Calculations on a substrate-free brookite-type TiO2 film ((111) orientation, 5 cation layers) (indices based on a 9.2 × 5.4 × 5.1 Å unit cell, bare surfaces) with LDA on r2SCAN+rVV10 geometries (remark: not checked against measurements) yield a surface energy γ (mean of both faces) of 1.1 J m-2 and a magnitude of the vacuum-level offset between the two faces of 0.00 eV. With r2SCAN on r2SCAN+rVV10 geometries, we obtain for a free-standing (010) film of 6 cation layers cut from polar orthorhombic (Pca21) ZrO2 (polar axis c, with 1 × (O replaced by 2 F) on each face per 27 Å² cell) (remark: not checked against measurements) a surface energy γ (mean of both faces, relative to the crystal and free HF and H2O at 0 K) of 0.3 J m-2, a relative energy (references: monoclinic P21/c bulk, free HF and free H2O, 0 K) of 135.4 meV per cation, a bulk energy difference ΔE, parent phase minus monoclinic (P21/c) phase of 50.0 meV per cation, a formation energy of the F-substituted slab from the clean slab and HF with loss of H2O, per O replaced by 2 F (negative if favourable) of -2.604 eV and a magnitude of the vacuum-level offset between the two faces of 0.00 eV. With r2SCAN on r2SCAN+rVV10 geometries, we obtain for a free-standing HfO2 slab (parent phase: polar orthorhombic Pca21, orientation: (001), cation layers: 6) (c-axis polarization, per 26 Å² cell: 1 extra F⁻ on the positive side, 1 extra H⁺ on the negative side) (remark: not checked against measurements) a surface energy γ (mean of both faces, relative to the crystal and free HF at 0 K) of 1.3 J m-2, an energy above the monoclinic bulk (space group P21/c), with HF referenced to the free molecule at 0 K of 410.5 meV per cation and a bulk energy difference ΔE, parent phase minus monoclinic (P21/c) phase of 61.7 meV per cation. Calculations on a substrate-free Hf0.5Zr0.5O2 film 3 cation layers thick, cut parallel to the (111) plane of the monoclinic P21/c crystal (Hf and Zr ordered on alternating planes, unpassivated) with LDA on r2SCAN+rVV10 geometries (remark: not checked against measurements) yield a surface energy γ (mean of both faces) of 1.6 J m-2, an energy measured from that of the bulk P21/c monoclinic structure of 796.0 meV per cation and a magnitude of the vacuum-level offset between the two faces of 0.00 eV. Calculations on a (001)-cut slab of θ-Al2O3 (C2/m) with 6 cationic layers and vacuum on both sides (indices based on a 11.8 × 2.9 × 5.6 Å unit cell, bare surfaces) with one-shot HSE06 on r2SCAN+rVV10 orbitals and geometries (remark: not checked against measurements; it may have no barrier to the lower form; only metastable) yield a surface energy γ (mean of both faces) of 2.4 J m-2 and an energy relative to the bulk α (corundum, R-3c) phase of 463.1 meV per cation. With r2SCAN on r2SCAN+rVV10 geometries, we obtain for a freestanding SnO2 thin film with (001) surfaces and 6 cation layers derived from the orthorhombic α-PbO2-type structure (Pbcn) (indices based on a 4.7 × 5.7 × 5.2 Å unit cell, bare surfaces) (remark: not checked against measurements) a surface energy γ (mean of both faces) of 1.7 J m-2, an energy above the bulk P42/mnm rutile phase of 533.3 meV per cation, a bulk energy of the corresponding polymorph with respect to rutile (P42/mnm) of 50.4 meV per cation and a magnitude of the vacuum-level offset between the two faces of 0.00 eV.